Calculated properties

formula & symmetry & system & functional & remark & result \\
\hline
dissociation of Ir(cyclo[C(CHCH3)CHCHCHCH])(COD)* into Ir(COD)* and cyclo[C(CHCH3)CHCHCHCH]* on the Ir(211) surface & - & cod: 1,5-cyclooctadiene & optB88-vdW//rev-vdW-DF2 & the same calculation in rev-vdW-DF2 missed its lab check; an adsorbate's ring lies on the surface, and has nearly left its metal & forward activation barrier from the adsorbed reactant 0.57 eV \\
a free-standing (-111) film of 6 cation layers cut from monoclinic (P21/c) ZrO2 & - & 2×1 cell, bare, doped with 2 Y for Zr and 1 O vacancy per 89 Å² cell, dopants in the middle layers & one-shot HSE06 on r2SCAN+rVV10 orbitals and geometries & not checked against measurements; the k-mesh can miss a band edge & ionisation potential referenced to the higher of the two faces' vacuum levels 7.60 eV; ionization energy of the surface with the lower vacuum level 7.46 eV; higher-vacuum-level-side electron affinity 2.61 eV; E_vac − E_CBM on the side where the vacuum level is lower 2.46 eV; calculated band gap Eg (counting any surface states) 4.99 eV \\
amorphous In-Ga-Zn oxide (In:Ga:Zn = 10:1:1) & - & O atom (bonded to 4 In; 2.83 Å from the defect) at an O vacancy holding one H (charge -1; as H on metal; the missing O was bonded to 3 In and 1 Ga; nearest metals In at 1.8 Å, Ga at 1.9 Å, In at 2.4 Å, In at 2.8 Å and In at 3.4 Å) & r²SCAN & such values missed their lab check; a learned potential made the glass; it may ionize in a larger cell; metals trap two of the electrons, and in HSE06 such forms are almost never as stable as charge +1 & oxygen-17 quadrupolar coupling C_Q 2.51 MHz; electric-field-gradient (EFG) asymmetry η 0.46 \\
a 5-atom Zn cluster on monolayer MoTe2 & - & lowest form found, unreacted with the surface & r2SCAN+rVV10 & this method missed its lab check & binding energy per atom relative to isolated adatoms (positive = bound) 0.36 eV; detachment energy of one atom to an isolated adatom 0.54 eV; ΔE per atom relative to bulk metal 1.12 eV; Eb = (E_slab + n E_atom − E_cluster/slab)/n 0.57 eV; energy cost of dividing into two surface-bound clusters with 3 and 2 atoms 0.70 eV \\
CH3N(CH3)CH2CHCH2 adsorbed on Ni/Si-terminated NiSi(010) (axes b < a < c) & - & - & r2SCAN+rVV10//rev-vdW-DF2 & the same calculation in rev-vdW-DF2 missed its lab check & adsorption energy E_ads (negative = bound) -3.40 eV; E_f [CH4(g)/NH3(g)/H2(g) reference] 2.60 eV \\
α-quartz germanium oxide & #152 & Hf–Al complex (Hf_Ge–Al_Ge), charge 0, spin 1/2, about C1 symmetry, nucleus: O with 1 Ge at 1.74 Å and 1 Al at 1.75 Å, 2.46 Å from the atom with the most spin & DD-PBE0 on HSE06 geometries & HSE06, which gave the structure, may spread the hole too far & isotropic ¹⁷O HFCC -33.2 MHz; ¹⁷O dipolar hyperfine coupling T (A∥ = a_iso + 2T) -34.4 MHz; atomic spin population (Voronoi partitioning) 0.200 electrons \\
amorphous phase of In-Ga-Zn-O with 1:4:1 cation stoichiometry & - & O atom (bonded to 3 Ga; 3.54 Å from the defect) at interstitial H (charge -1; as a hydroxyl; nearest metals Zn at 2.4 Å, Ga at 2.5 Å, Zn at 2.6 Å, Ga at 2.6 Å and In at 3.1 Å) & r²SCAN & not checked against measurements; a learned potential made the glass; metals trap two of the electrons, and in HSE06 such forms are almost never as stable as charge +1; includes a lasting rearrangement of the glass; without the cell's charged background, about 0.2 eV higher per unit of positive charge; with the core hole its sign may differ & initial-state O 1s core-level binding energy shift relative to the O average in the defect-free film 0.39 eV; initial-state oxygen 1s core-electron binding energy minus that of the same atom without the defect -0.11 eV \\
silicon-rich hydrogenated amorphous silicon nitride (SiN:H) with 13% H (modelled as Si52N56H16) & - & reaction Si-H + NH3 → Si-NH2 + H2 of one molecule with one Si-H bond, at one 1.48 Å bond picked as typical, with the attacked Si bonded to H at 1.48, N at 1.75, N at 1.76 and Si at 2.25 Å, and the leaving H to 1 Si & transition-state theory on r2SCAN+rVV10 & not checked against measurements; the glass is a bond-switching model; may be several orders of magnitude too high; no tunnelling or back reaction & log10 rate coefficient (s⁻¹, molecule already at the bond, 25 °C) -14.9; log10 of the rate in s⁻¹, normalized per bond, at the equilibrium gas loading for 1 bar and 25 °C -17.0 \\